crystal & case & method & remark & stable charge with the Fermi level at the VBM of Si0.75Ge0.25 [e] & stable charge with the Fermi level at the CBM of Si0.75Ge0.25 [e] \\
\hline
interstitial H near the interface of pseudomorphic Si on Si0.75Ge0.25(001) & 6.8 Å from interface 1 into the Si, q = +1: bonded to 2 Si, q = -1: bonded to 1 Si & TASK & one site in one model; shallow levels aren't counted; its depth differs with its charge & 1 & -1 \\